Calculated properties

r²SCAN run on monoclinic Pt2Fe in C2/m, monoclinic finished: bulk resistivity times mean free path along the axis where the product is largest = 16.6 ×10⁻¹⁶ Ω m², spin polarization of the current = 38 %
r2SCAN+rVV10 run on cubic thallium tantalum selenide in I-43m, cubic finished: principal component of the electric field gradient at the thallium site = -12.8 ×10²¹ V/m², asymmetry parameter of the electric field gradient at Tl = 0.00, principal component of the electric field gradient at the tantalum site = 0.00 ×10²¹ V/m², principal component of the electric field gradient at the selenium site = -5.44 ×10²¹ V/m², asymmetry parameter of the electric field gradient at Se = 0.00
r²SCAN run on monoclinic Zr2Sc3CaN6 in C2/m, monoclinic finished: ΔEf = -1.98 eV/atom
r²SCAN run on orthorhombic Pt2Y3Ca in Pmc21, orthorhombic finished: principal component of the electric field gradient at the calcium site = 0.37 ×10²¹ V/m², asymmetry parameter of the electric field gradient at Ca = 0.24, Ca quadrupolar coupling constant CQ (absolute value) = 0.364 MHz, highest Ca NQR frequency = 0.078 MHz
r²SCAN run on triclinic Cs4PdP2O8 in P-1, triclinic finished: volume per atom = 21.2 Å^3/atom
r²SCAN run on tetragonal Rh2MnSc in P4/mmm, tetragonal finished: minimum Mn–Rh interatomic distance = 2.68 Å, minimum Sc–Rh interatomic distance = 2.74 Å
r2SCAN+rVV10 run on monoclinic C18H10F8N2O2 in C2/c, monoclinic finished: volume per atom = 10.2 Å^3/atom
r2SCAN+rVV10 run on Rb2MgZnCl6 in R-3m finished: E_hull = 11 meV atom⁻¹, crystal binding energy relative to isolated atoms = 3.36 eV/atom, ρ = 3.18 g/cm³